DFT results

## orthorhombic Ga₂CuLa (Cmmm)
r2SCAN meta-GGA results
E_f: -0.57 eV per atom

## orthorhombic ScAuLa₂Te₅ (Cmc2₁)
r²SCAN+rVV10 results
E_f: -1.44 eV per atom

## monoclinic ordered Cs₀.₅Rb₁.₅CdPb (Pm)
r2SCAN meta-GGA results
E_f: -0.27 eV per atom

## rhombohedral S₂₄AsBr₃ (R3m)
r²SCAN+rVV10 results
E_f: -0.07 eV per atom

## K2BaPuO6 (P21/c)
r2SCAN meta-GGA results
E_f: -2.29 eV per atom

## AuAl (Pnma)
r2SCAN meta-GGA results
E_f: -0.40 eV per atom
measured: AuAl (phase not stated): formation enthalpy = -77.4 kJ/mol (assumed ordered)

## AgBr2Cl5 (P1)
r²SCAN+rVV10 results
E_f: -0.24 eV per atom

## rhombohedral Bi₂AuAs (R3̄m)
r²SCAN+rVV10 results
E_f: 0.03 eV per atom

## tetragonal In₃ZnSr₄ (P4/mmm)
r2SCAN meta-GGA results
E_f: -0.45 eV per atom

## monoclinic PuRbGeSe₃ (P2₁/m)
r²SCAN+rVV10 results
E_f: -1.27 eV per atom

## orthorhombic Pa₂Pb₂O₇ (Cmmm)
r2SCAN meta-GGA results
E_f: -2.92 eV per atom

## orthorhombic GaLu₂SbO₇ (Imma)
r2SCAN meta-GGA results
E_f: -2.78 eV per atom

## cubic Pt₆FeLi (Fm3̄m)
r2SCAN meta-GGA results
E_f: -0.39 eV per atom

## YRh6In5 (Cmmm)
r2SCAN meta-GGA results
E_f: -0.62 eV per atom

## Au2AsP2 (C2/m)
r2SCAN meta-GGA results
E_f: -0.16 eV per atom

## Mg2InSi (P21/m)
r2SCAN meta-GGA results
E_f: -0.02 eV per atom

## tetragonal CuRuTi₄ (P4/mmm)
r2SCAN meta-GGA results
E_f: -0.32 eV per atom

## tetragonal PtRh₅Fe₄ (P4/mmm)
r2SCAN meta-GGA results
E_f: -0.18 eV per atom

## NiPt2Se4 (Fd-3m)
r2SCAN meta-GGA results
E_f: -0.37 eV per atom

## monoclinic Al₉Fe₃La (C2/m)
r2SCAN meta-GGA results
E_f: -0.32 eV per atom

## monoclinic C₇H₇NO₂S (P2₁/c)
r²SCAN+rVV10 results
E_f: -0.05 eV per atom

## triclinic Gd₅As₂O₁₀F (P1)
r2SCAN meta-GGA results
E_f: -3.16 eV per atom

## monoclinic LiFrCO₃ (P2₁/c)
r2SCAN meta-GGA results
E_f: -1.94 eV per atom

## monoclinic CrCu₂Rb₂Te₄ (C2/m)
r²SCAN+rVV10 results
E_f: -0.63 eV per atom